Formula & Space group & Case & Functional & Remark & Result \\
\hline
monoclinic gadolinium(III) oxide & C2/m & Sc on the Gd site (site 1 of 3), 1 of 12 replaced & PBEsol & - & total spin magnetic moment of the cell 77 μB; highest spin magnetic moment among all atomic sites 6.856 μB \\
cubic BaMoO3 & - & Te on the Mo site, 1 of 8 replaced & PET-MAD-S 1.6 (machine-learned potential) & doubtful: the cell's symmetry or starting geometry may have kept it from a lower structure & energy of substitution 5.44 eV \\